Simulation summary

PBE+D3(BJ) predicts that SiS2 (space group #205) has a formation enthalpy of -0.3 eV/atom. In the lab, SiS2 (Ibam) shows a formation enthalpy of -250.6 kJ/mol (298 K). DFT (LDA) predicts that WMoSe2Te2 (space group Pm) (remark: doubtful: it includes the strain energy of another functional's geometry) has a formation enthalpy of -0.3 eV/atom. MACE-MPA-0 (machine-learned potential) gives CoNiB2 (space group #11) a formation enthalpy of -0.3 eV/atom. RPBE predicts that GeSiS4 (space group #82) has a formation enthalpy of -0.4 eV/atom. DFT-PBEsol predicts that Ni3PtCo2Fe2 (space group #99) (remark: doubtful: it includes the strain energy of another functional's geometry) has a formation enthalpy of -0.1 eV/atom. PBE+D3(BJ) predicts that rock-salt HgS has a formation enthalpy of -0.1 eV/atom. Experimentally, HgS (cinnabar, P3121) has a formation enthalpy of -13.9 kcal/mol (red form). DFT-PBE predicts that MnGdO3 (space group #167) (remark: not the ground state) has a formation enthalpy of -2.6 eV/atom. MACE-MPA-0 (machine-learned potential) predicts that Cd8NaCsSb6 (space group #47) has a formation enthalpy of -0.1 eV/atom. PBE+D3(BJ) predicts that WNbS3Se (space group #156) has a formation enthalpy of -1.0 eV/atom. SevenNet-0 (machine-learned potential) predicts that MnMoCN (space group P-6m2) has a formation enthalpy of -0.1 eV/atom. vdW-DF-cx predicts that Al2GaInO6 (space group #8) (remark: doubtful: it includes the strain energy of another functional's geometry) has a formation enthalpy of -2.4 eV/atom. DFT-PBEsol predicts that HfNbCN (space group P4/mmm) has a formation enthalpy of -1.2 eV/atom. RPBE gives PdCoFe (space group #156) (remark: doubtful: it includes the strain energy of another functional's geometry) a formation enthalpy of 0.1 eV/atom. PBE+D3(BJ) predicts that InAuRbCsCl6 (space group #216) has a formation enthalpy of -1.4 eV/atom. DFT-PBE gives Ga16Co6RuTa6 (space group #225) a formation enthalpy of -0.2 eV/atom. DFT-PBE gives VSc6Te2 (space group #189) (remark: doubtful: it includes the strain energy of another functional's geometry) a formation enthalpy of -0.5 eV/atom. LAK gives HfZrSi2 (space group #26) (remark: doubtful: it includes the strain energy of another functional's geometry) a formation enthalpy of -0.8 eV/atom. PET-OMAD-S (machine-learned potential) gives NbHf3N4 (space group #166) a formation enthalpy of -1.7 eV/atom. DFT (r2SCAN) gives NiRu (space group #164) (remark: doubtful: it includes the strain energy of another functional's geometry) a formation enthalpy of 0.1 eV/atom. DFT (r2SCAN) gives Ag3Ca (space group #139) a formation enthalpy of -0.2 eV/atom. PET-OMat-S (machine-learned potential) gives Nb3CN2 (space group #71) a formation enthalpy of -0.8 eV/atom. DFT (r2SCAN) predicts that In2Ti4NO (space group #164) has a formation enthalpy of -1.3 eV/atom. DFT (LDA) gives ScB4As5 (space group #160) (remark: doubtful: it includes the strain energy of another functional's geometry) a formation enthalpy of 0.0 eV/atom. MACE-MPA-0 (machine-learned potential) gives beta-NaHSO4 a formation enthalpy of -1.7 eV/atom. As measured, NaHSO4 (triclinic, P-1) has a formation enthalpy of -269.2 kcal/mol.